First-principles data

Q: What does r2SCAN give for an erbium substitutional in diamond cubic silicon (charge state -1, Er relaxed off-center) (remark: rough, as an atom is too loosely held to be harmonic)?
A: The longitudinal force constant between Er and each of the 3 nearest Si atoms neighboring it or its starting site is 6.0 eV/Å² and the k_stretch(Er–Si) for the 4th closest Si to Er among those adjacent to it or to its initial site is 4.5 eV/Å².

Task: estimate the transition-state theory on r²SCAN+rVV10 result for the reaction Ru(cymene)(chd) → C16H21Ru* + H* (by C-H scission; Ru(cymene)(chd) = (1,3-cyclohexadiene)(p-cymene)ruthenium) at a full inhibitor layer of bis(dimethylamino)dimethylsilane (bound by SiMe2(NMe2)2 → SiC6H17N2* + ½ H2; 1.9 per nm²), less one molecule per cell, on pristine Ru(0001) (in-plane cell area 1.57 nm², pressure of the gas 10 Pa) (remark: not checked against measurements; a spectator ligand has slipped on or left its metal; from a constrained structure, not a true saddle; the top may be a constrained point on the way into the layer; with estimated vibrations).
Answer: log10(k_rev/s⁻¹) at 250 °C -0.2

Task: estimate the HSE06 result for Rh2Ge in Pnma (r2SCAN structure, axes b < a < c).
Answer: ρ₀λ product along a (constant mean free path approximation) 18.7 ×10⁻¹⁶ Ω m², ρλ along the b axis at constant λ 17.0 ×10⁻¹⁶ Ω m², ρ₀λ product along c (constant mean free path approximation) 15.8 ×10⁻¹⁶ Ω m² and constant-mean-free-path ρλ (harmonic mean over the three principal axes) 17.1 ×10⁻¹⁶ Ω m²

Q: What does LAK on r²SCAN geometries give for a Zn atom (bonded to 4 O; 3.93 Å from the defect) at an O vacancy holding one H (charge -1; as H on metal; the missing O was bonded to 1 In and 3 Zn; nearest metals In at 1.4 Å, Zn at 1.8 Å, Zn at 2.1 Å, Zn at 2.7 Å and Zn at 3.3 Å) in amorphous In-Zn oxide (In:Zn = 1:3) (remark: such values missed their lab check; a learned potential made the glass; it may ionize in a larger cell; metals trap two of the electrons, and in HSE06 such forms are almost never as stable as charge +1)?
A: The electric quadrupole interaction constant C_Q(⁶⁷Zn) is 16.3 MHz.